{"formula": "NbSSe", "sg": "Pm", "xc": "r2SCAN+D3(BJ)", "remark": "doubtful", "density of states within about 0.4 eV of the Fermi level [states/eV per atom]": 0.587}
{"formula": "gallium mononitride(10-10) surface", "case": "8.4 Å thick layer", "xc": "PBE+D3", "ionization potential [eV]": 5.53, "measured": "GaN (P63mc): ionisation energy 7.5 eV (p-type; sum of electron affinity and band gap)"}
{"formula": "TiSnS4", "sg": "C2/m", "case": "sheet, 2L", "xc": "PBE+D3(BJ)", "cleavage energy [J/m²]": 0.41}
{"formula": "ZrNbC2", "sg": "R-3m", "xc": "SevenNet-0 (machine-learned potential)", "volume [Å³ per atom]": 12.2}
{"formula": "Ba2CoO4", "sg": "Pnma", "case": "neutral O interstitial, 28-atom cell", "xc": "DFT-r2SCAN", "remark": "not the ground state", "largest shift of a host atom [Å]": 0.679}
{"formula": "TlAlBr4", "sg": "C2/m", "case": "sheet, 1 layer", "xc": "vdW-DF-cx", "ionization potential [eV]": 6.30}
{"formula": "SnSiO4", "sg": "I41/amd", "case": "neutral O monovacancy, 36-atom host supercell", "xc": "DFT-PBE", "largest shift of a host atom [Å]": 0.525}
{"formula": "HfRu2IrO8", "sg": "Pmmm", "case": "neutral O monovacancy (next to 1 Hf and 2 Ru), 24-atom host supercell", "xc": "DFT-PBEsol", "density of states within about 0.4 eV of the Fermi level [states/eV per atom]": 0.590}
{"formula": "AuP2I", "sg": "Pmma", "xc": "optB88-vdW", "volume [Å³ per atom]": 24.8}
{"formula": "Ga2Al2P3N", "sg": "Fmm2", "xc": "DFT-PBE", "mean distance from N to its 4 nearest neighbours [Å]": 1.996}
{"formula": "GST-124", "sg": "R3m", "xc": "rev-vdW-DF2", "lattice constant a [Å]": 4.282, "lattice constant c [Å]": 41.23, "density [g/cm³]": 6.288, "mean distance to the nearest neighbour [Å]": 2.993, "mean spacing of the layers [Å]": 13.74, "measured": "GeSb2Te4 (stable, layered, R-3m): density 6.467 g/cm³ (calculated from lattice parameters)"}
{"formula": "SrPtAs", "sg": "P63/mmc", "case": "neutral Sr vacancy, 24-atom cell, from the pure elements", "xc": "DFT-r2SCAN", "formation energy [eV]": 4.51}
{"formula": "fcc cobalt metal(111) surface", "case": "4.0 Å thick layer", "xc": "DFT-PBEsol", "work function [eV]": 5.15, "measured": "Co (fcc, Fm-3m): work function 5 eV"}
{"formula": "ZrTiSi2", "sg": "Pmn21", "case": "neutral Zr-on-Ti antisite defect, 32-atom supercell, referenced to the pure elements", "xc": "PET-OMat-S (machine-learned potential)", "formation energy [eV]": -0.21}
{"formula": "SiGe7", "sg": "P3m1", "case": "In substituting for Si, 1 in 4", "xc": "PET-MAD-S 1.6 (machine-learned potential)", "substitution energy [eV]": 0.37}
{"formula": "SnSSe", "sg": "Cm", "xc": "PBE+D3(BJ)", "formation energy [eV per atom]": -0.46}
{"formula": "C11b tungsten silicide(001) surface", "case": "15.6 Å thick layer", "xc": "AM05", "work function [eV]": 4.42, "measured": "WSi2 (I4/mmm): work function 4.7 eV (approximate mid-value of reported values)"}
{"formula": "Nb3W3C5", "sg": "Cm", "xc": "revPBE", "remark": "doubtful: it includes the strain energy of another functional's geometry", "formation energy [eV per atom]": -0.29}
{"formula": "Al2B3N5(100) surface", "sg": "C2", "case": "6.3 Å thick layer", "xc": "HSE06@PBE", "computed smallest direct gap [eV]": 4.744}
{"formula": "ZrTa2C3", "sg": "P-3m1", "case": "B incorporated on the C sublattice (next to 6 Ta), x_B = 8.33%", "xc": "DFT-PBE", "lattice constant a [Å]": 3.220, "lattice constant c [Å]": 7.900, "mean distance from the doped site to its 6 nearest neighbours [Å]": 2.271, "change in volume per atom [%]": 0.681}
{"formula": "Mg2Ti3O8", "sg": "P63mc", "case": "neutral Mg vacancy (4-fold site), 26-atom cell, from the pure elements", "xc": "MACE-MPA-0 (machine-learned potential)", "formation energy [eV]": 7.59}
{"formula": "rock-salt lithium chloride(110) surface", "sg": "Fm-3m", "case": "14.3 Å thick layer", "xc": "DFT-PBE", "surface energy [J/m²]": 0.30}
{"formula": "TiAgAl2", "sg": "P4/mmm", "xc": "DFT-PBEsol", "lowest optical phonon at the zone centre (negative if imaginary) [cm⁻¹]": 97.74}
{"formula": "Pt2Ni2Pd", "sg": "Cm", "xc": "DFT-PBEsol", "density [g/cm³]": 15.42, "mean distance to the nearest neighbour [Å]": 2.602, "lattice constant a [Å]": 8.289, "lattice constant b [Å]": 3.771, "lattice constant c [Å]": 5.846, "β of the conventional cell [°]": 133.6}
{"formula": "Sc2Nb2BC", "sg": "Cm", "xc": "DFT-PBEsol", "density of states within about 0.4 eV of the Fermi level [states/eV per atom]": 0.650}
{"formula": "Al2PAs", "sg": "R3m", "xc": "PET-OMAD-S+D3(BJ) (machine-learned potential)", "volume [Å³ per atom]": 21.1}
{"formula": "Al3GaO6", "sg": "R3", "case": "Ti incorporated on the Ga sublattice, 1 in every 4 substituted", "xc": "DFT-PBE", "net spin moment of the cell [μB]": 1, "largest spin moment on one atom [μB]": 0.779}
{"formula": "CrB-type YGe", "sg": "Cmcm", "case": "(001) surface, 11.9 Å film", "xc": "DFT-PBEsol", "remark": "doubtful: it includes the strain energy of another functional's geometry", "surface energy [J/m²]": 1.24}
{"formula": "titanium(IV) oxide", "sg": "C2", "case": "Al incorporated on the Ti sublattice (site 4 of 4), x_Al = 12.5%", "xc": "DFT-PBE", "computed widest gap near the Fermi level [eV]": 3.110, "computed gap between filled and empty levels [eV]": 0.375, "measured": "undoped TiO2 (anatase, I41/amd): band gap 3.26 eV"}
{"formula": "TlIn2P3", "sg": "P3m1", "case": "(11-20) surface, 8.4 Å film", "xc": "DFT-r2SCAN", "remark": "doubtful: it includes the strain energy of another functional's geometry", "surface energy [J/m²]": 0.62}
{"formula": "MgZn2O3", "sg": "C2/m", "case": "neutral Zn vacancy (site 2 of 2), 24-atom cell, from the pure elements", "xc": "DFT (LDA)", "remark": "doubtful: it includes the strain energy of another functional's geometry", "formation energy [eV]": 4.57}
{"formula": "LaRu2P2(101) surface", "sg": "I4/mmm", "case": "11.3 Å thick layer", "xc": "DFT-PBE", "work function [eV]": 4.73}